First-principles data

| formula | symmetry | case | method | average surface formation energy [J/m²] | directionally averaged mean tensile surface stress f [N/m] |
|---|---|---|---|---|---|
| Ti4GeSi3 | P21/m | (001) surface, ending in half a plane of Ge over Si and, on the other side, ending in half a plane of Ge over Ti | r²SCAN | 2.29 | 2.2 |
| ZrNb3(PO4)6 | R3 | (10-11) surface, ending in 2 O over NbO and, on the other side, ending in P over O, O and Nb | r²SCAN | 1.18 | 0.3 |
| Ba-Pt compound BaPt$_{5}$ | No. 191 | (0001) slab, BaPt$_{2}$-terminated, with 3 Pt beneath and, on the other side, terminated by 3 Pt, with BaPt$_{2}$ beneath | r²SCAN | 1.83 | 1.8 |
| B2 AlPd (111) | No. 221 | Pd-terminated, with Al beneath and, on the other side, Al-terminated, with Pd beneath | r²SCAN | 1.63 | 2.3 |